Sr3Ga3Ge2TaO14 (P321), +2% biaxial strain in the (0001) plane by TM (remark: doubtful) -> hole effective mass (harmonic mean over directions) 3.099 m0
IrRu4Ag3 (P3m1) by GGA-PBEsol -> ΔE_f 0.1 eV per atom